Calculated properties

trigonal WTa4C2N3 (space group P3m1), substitutional niobium impurity at the tantalum site (NbTa) (site 2 of 4), site fraction 1/16
functional: r2SCAN
substitutional energy: 0.04 eV

monoclinic Cs3HSe2O8 (space group C2/m), substitutional potassium impurity at the cesium site (KCs) (9-fold site), site fraction 1/6
functional: SOGGA
remark: doubtful: the cells may differ in a second way, such as a distortion that only some of them made, so their differences needn't come from the stated change
computed maximum gap around the Fermi energy: 3.857 eV
computed energy of the lowest unoccupied state relative to the highest occupied state: 3.857 eV

CdSnZnO3 (space group P21/m), (010) surface, 8.8 Å film
functional: LDA
ionization potential (IP): 5.24 eV

ScSb3Se4Te2 (space group Pm)
functional: LC-ωPBE
computed E_g: 5.03 eV